KMoP2O7 (P2_1/c, No. 14) by r²SCAN+U -> net magnetic moment μ 0.00 μB per atom
Y3Zn4Al2 (C2/m, No. 12) by r²SCAN -> average Y Bader charge 1.59 e, average Zn Bader charge -1.15 e, average Al Bader charge -0.09 e
TiPd5Au2 (I4/mmm, No. 139) by r²SCAN -> ratio of absorption cross-section to particle volume for a small sphere suspended in water at wavelengths of 400 to 700 nm 11 μm²/μm³, ratio of absorption cross-section to particle volume for a small sphere suspended in water at wavelengths of 700 to 1350 nm 2.8 μm²/μm³
MnRuBe4 (F-43m, No. 216) by r²SCAN -> reflectivity (450 nm) 56 %, reflectivity (550 nm) 58 %, reflectivity (633 nm) 52 %, reflectivity (650 nm) 52 %